Computed values

Within HSE06+D3(BJ), the oxygen dangling bond (two hafnium neighbors) with added hydrogen close to the interface of amorphous HfO2 on single-layer MoS2 (at a depth of 1.4 Å in amorphous HfO2 from interface 2) (remark: one site in one model; a lower structure may be missing; not checked against measurements) is found to have a binding energy (positive if bound) relative to interstitial H 5.4 Å into the amorphous HfO2 (Fermi level at the VBM of monolayer MoS2) of 0.13 eV, a binding energy (positive if bound) relative to interstitial H 5.4 Å into the amorphous HfO2 (Fermi level at mid-gap of monolayer MoS2) of 0.80 eV and a binding energy (positive if bound) relative to interstitial H 5.4 Å into the amorphous HfO2 (Fermi level at the CBM of monolayer MoS2) of 0.80 eV.